{"compound": "cyclo-C(CH2)CHCHCHCH adsorbed on Rh(211)", "method": "rev-vdW-DF2", "remark": "this method missed its lab check on binding energies", "harmonic free energy of adsorption at 10 Pa and 200 °C [eV]": -2.33, "harmonic free energy of adsorption at 10 Pa and 300 °C [eV]": -2.04, "harmonic free energy of adsorption at 10 Pa and 400 °C [eV]": -1.76}
{"compound": "single gas-phase pair of neutral Rh and Lu atoms", "system": "ΔE = E_pair − ΣE_atom, lowest electronic state identified", "method": "scalar-relativistic ωB97M-V", "remark": "not checked against measurements", "pair potential V(r) at r = 0.35 Å [eV]": 10621.8, "pair potential V(r) at r = 0.4 Å [eV]": 7252.7, "pair potential V(r) at r = 0.45 Å [eV]": 5054.4, "pair potential V(r) at r = 0.5 Å [eV]": 3539.0, "pair potential V(r) at r = 0.6 Å [eV]": 1862.2, "pair potential V(r) at r = 0.7 Å [eV]": 1052.3}
{"compound": "Al(CH3CH(CH2)CH3)Cl* → AlCl* + CH3CH(CH2)CH3* on the Al-terminated Al3Ta(110) surface", "method": "r2SCAN+rVV10//rev-vdW-DF2", "remark": "the same calculation in rev-vdW-DF2 missed its lab check; no saddle, and the path may rise further; the top lies below the separated reactants or products", "barrier along the proposed path, relative to the adsorbed reactant [eV]": 0.66}
{"compound": "wurtzite BeO", "space_group": "P63mc", "system": "Ru on Be's site", "method": "DD-RSH-CAM", "remark": "less sure for a partly filled d or f shell; the carriers may be the host's own; a charge may not be stable; the host's gap may be too wide", "(3+/2+) charge transition level above the VBM [eV]": 1.27, "(3+/2+) charge transition level below the CBM [eV]": 10.40}
{"compound": "the aqueous cleavage of the Ge-H bond of Ge(SiH3)3-H (a cluster model of SiGe) by HF2⁻", "system": "3 further explicit waters, etchant at 1 mol/L, direct path with no adduct", "method": "LC-ωPBE-D3(BJ)/SMD//B3LYP-D4", "remark": "this method missed its lab check", "G_rel of the reactant complex (RC) at 25 °C, with the infinitely separated reactants set to zero [kJ mol⁻¹]": 30.1, "ΔG‡ vs. separated reactants (Ge–F formation, Ge–H cleavage, H transfer, 25 °C) [kJ mol⁻¹]": 147.9, "ΔG of the product complex vs. separated reactants (25 °C) [kJ mol⁻¹]": 35.6}
{"compound": "Si", "system": "selenium–selenium defect pair (Se_Si–Se_Si), spin magnetic moments of 1 and 0 μB in charge states +1 and 0, respectively", "method": "HSE06", "remark": "depends on the cell's size; from an extrapolated curve; such barriers missed their lab check, and real ones can be far lower", "classical barrier for electron capture at charge state +1 (configuration-coordinate diagram) [eV]": 0.38}
{"compound": "solution-phase reaction H2O2 + SiH(SiH3)3 → H2O + SiH(SiH3)2(OSiH3) (solvent: water)", "system": "in pure water, 1 M undissociated molecules, continuum solvation only", "method": "PBE0-D3(BJ)/SMD//B3LYP-D4", "remark": "checked against only a few measurements", "ΔG_rxn at 25 °C [kJ mol⁻¹]": -451.6}
{"compound": "short-circuited W(110)/Hf0.5Zr0.5O2(001)/W(110) capacitor with a polar Pca2_1 film", "system": "t = 8 cation layers, ordered alloy, bcc W strained to film, monodomain, abrupt interfaces, P = 0 for cubic fluorite, +1/2 H per outermost cation at top interface, P down (away from top)", "method": "LDA on r2SCAN+rVV10 geometries", "remark": "not checked against measurements", "out-of-plane electric field in the film (negative when opposite to the polarization) [MV/cm]": 0.3}
{"compound": "polar orthorhombic (Pca21) HfO2 with Ti on 6.25% of the cation sites", "system": "(111) film, εxx = εyy = -3%, single SQS cell (Hf30Ti2O64)", "method": "r2SCAN+rVV10", "mean qB(Ti) [e]": 2.36, "mean qB(Hf) [e]": 2.72, "mean qB(O) [e]": -1.35}
{"compound": "Co adatom on Si-terminated fluorite CoSi2(111)", "system": "without reconstruction, thermodynamically most stable termination", "method": "PBEsol + transition-state theory with r2SCAN vibrations", "remark": "the same calculation in r2SCAN missed its lab check on pure metals' adatoms; the vibrations may not be converged with the k-points; a lower form of the defect may exist; the vibrations' electronic state is unsure; this ideal face wouldn't be stable in equilibrium", "log10 of the defect diffusion coefficient in cm²/s at 300 °C": -17.5, "log10(δD_s / cm³ s⁻¹) at 100 °C, stoichiometric crystal": -47.6, "log10(δD_s / cm³ s⁻¹) at 300 °C, stoichiometric crystal": -35.0, "log10(δD_s / cm³ s⁻¹) at 400 °C, stoichiometric crystal": -31.4}
{"compound": "BHCl adsorbed on W(110)", "method": "RPBE//rev-vdW-DF2", "remark": "the same calculation in rev-vdW-DF2 missed its lab check", "formation energy E_f with respect to gaseous BH3, HCl and H2 [eV]": -2.52}
{"compound": "pseudomorphic Zn/Mo(100)", "method": "rev-vdW-DF2", "remark": "the same calculation in r2SCAN+rVV10 missed its lab check on wetting", "ΔEf (ML 1) per atom vs. unstrained bulk metal, negative for wetting [eV]": -1.20, "energy per atom to add ML 2, referenced to strain-free bulk metal [eV]": 0.06, "energy per atom to add ML 3, referenced to strain-free bulk metal [eV]": 0.09, "Δγ for the first monolayer, bulk-metal reference [J/m²]": -1.94, "monolayer binding energy per adatom, relative to atoms in vacuum, for the first ML (> 0 if bound) [eV]": 2.30, "energy per film atom to move the first monolayer from on top of the substrate to just below its top layer [eV]": 2.05}